Computed values

| Compound | Symmetry | Functional | Closest Mn–Au contact distance [angstrom] | Closest Mn–Ag contact distance [angstrom] |
|---|---|---|---|---|
| MnAgAu | I4mm | r²SCAN | 2.75 | 2.80 |